{"compound": "the reaction Mo(C6H6)2* → Mo(C6H6)* + C6H6* on Mo(110) precovered with 9.1 NH per nm²", "system": "1.75 nm² cell", "method": "r2SCAN+rVV10//rev-vdW-DF2", "remark": "the same calculation in rev-vdW-DF2 missed its lab check on clean surfaces' barriers; the layer has a lower arrangement that the search missed; the barrier may be too high, as the path starts above the reactants' lowest state; the saddle has no imaginary mode on a rigid slab; any barrier to entering the layer is left out; DFT didn't follow the whole path", "E_TS relative to the gas-phase reactant [eV]": -0.47}
{"compound": "amorphous oxide with a metal composition of In:Ga:Zn = 2:1:3", "system": "O atom (neighbours Zn at 1.93 Å (which has 4 O), Zn at 1.95 Å (5 O), In at 2.05 Å (5 O)), quenched sample no. 4, free of defects, convolved with a 1 eV broadening function, energies calibrated on the observed peak of ZnO", "method": "r2SCAN with half a core hole", "remark": "such values missed their lab check; a learned potential made the glass", "O K-edge absorption onset at a cross section of 0.25 Mb [eV]": 531.29, "center of gravity of the O K-edge absorption from 528 to 548 eV [eV]": 538.40, "O K-edge NEXAFS peak position (1st of 3) [eV]": 534.6, "energy position of oxygen K-edge XANES peak 2 of 3 [eV]": 536.8, "O K-edge photoabsorption peak location (no. 3 of 3) [eV]": 539.7}
{"compound": "reaction Al(N(CH3)2)2I* → Al(N(CH3)2)I* + N(CH3)2* on Al-terminated D023-ZrAl3(110)", "method": "RPBE//rev-vdW-DF2", "remark": "this method puts whole depositions too far uphill", "reaction energy for separately adsorbed reactants and products [eV]": -0.57}
{"compound": "ZrHCl₃ + AlH₃ → ZrH₂Cl₂ + AlH₂Cl (gas-phase ligand exchange)", "method": "collision-limit rate theory on CCSD(T)//ωB97X-D3(BJ)", "remark": "not checked against measurements; no saddle was found, and the real rate may be far lower; the pair may be trapped as a complex", "log10 k_∞ at 100 °C (upper limit, k_∞ in cm³ molecule⁻¹ s⁻¹)": -15.8, "log10 k_∞ at 200 °C (upper limit, k_∞ in cm³ molecule⁻¹ s⁻¹)": -14.2, "log10 k_∞ at 300 °C (upper limit, k_∞ in cm³ molecule⁻¹ s⁻¹)": -13.1, "log10 k_∞ at 400 °C (upper limit, k_∞ in cm³ molecule⁻¹ s⁻¹)": -12.3}
{"compound": "N-modified Cu(110) (11.2 N nm⁻² added to the bare surface)", "system": "recoil ejection of N from the surface, outermost N atom with 4 N-Cu bonds to the surface, recoil along the outward surface normal, 0.72 nm² cell, 0 K", "method": "DFT-r2SCAN", "remark": "this method missed its lab check on differences between elements' cohesive energies", "rigid dissociation energy for loss of neutral N (no atoms relaxed) [eV]": 5.52}
{"compound": "the reaction Al(C2H5)2* + CuI* → Al(C2H5)2I* + Cu* on Al/Cu-terminated θ-CuAl2(101)", "method": "harmonic transition-state theory on optB88-vdW//rev-vdW-DF2", "remark": "the same calculation in rev-vdW-DF2 missed its lab check on barriers; a bond is so stretched that an adsorbate may be little more than its pieces", "log10 k_b (s⁻¹ per site, unit coverages) at 300 °C": 9.3}
{"compound": "hydroxylated (101) face of α-cristobalite SiO₂ with 4.9 OH nm⁻² present as single silanols", "system": "band of the O-H stretch of hydrogen-bonded OH bonded to Si (one mode per cell) at the reacting site after the step O-HfBr3* + H2S → O-HfBr2(SH)* + HBr (earlier: HfBr4 binds at O-H and loses Br as HBr), cell area 1.6 nm²", "method": "DFT-PBEsol", "remark": "such values missed their lab check in r2SCAN+rVV10; the product may have lower forms", "harmonic vibrational frequency [1/cm]": 3182}
{"compound": "one additional H atom incorporated in an amorphous Ru₈₀P₂₀ matrix", "system": "single cell, lowest-energy site, Ru neighbors at 1.81, 1.87, 1.90 and 2.08 Å, no ZPE", "method": "DFT-r2SCAN", "remark": "this method missed its lab check on diffusion barriers; a learned potential made the glass", "solution energy per atom at the most stable site relative to H₂ gas [eV]": 0.04}